| Crystal | Space group | System | Method | Remark | Result | observed |
|---|---|---|---|---|---|---|
| Ga5AsSb4 | I-4m2 | - | revPBE | - | theoretical energy band gap 0.0 eV | GaAs0.2Sb0.8 (alloy, F-43m): band gap 0.68 eV (polycrystal, 300 K, optical) |
| beta-ZrNCl | - | sheet, 2 ML | DFT (LDA) | - | ionisation energy 6.8 eV | - |
| InGaAlP3 | Imm2 | (010) face, d_slab = 9.9 Å | PBE+D3(BJ) | doubtful: it includes the strain energy of another functional's geometry | γ_surf 1.0 J m-2 | - |
| D03-ordered Fe3Al | - | (110) face, d_slab = 6.0 Å | DFT (r2SCAN) | doubtful: it includes the strain energy of another functional's geometry | γ_surf 2.1 J m-2 | - |